Computed values

Compound, Symmetry, System, Method, Calculated band-gap energy [eV]
Sb8Se3Te, P3m1, -3.6% biaxial strain in the (0001) plane, r²SCAN, 0.00
AlGaIn2S6, "P-6m2, No. 187", P = 3 GPa, GLLB-SC, 1.53